Sn substituting for In, with F added, near the a-HfO₂/a-In₂O₃ interface (a-In₂O₃ side of interface 1, d = 6.6 Å) was studied in r2SCAN meta-GGA (remark: one site in one model; includes a wider rearrangement of the stack; not checked against measurements), where its E_bind (> 0 if bound) relative to interstitial F 5.8 Å into amorphous In₂O₃, EF at CBM (a-In₂O₃) equals -0.62 eV.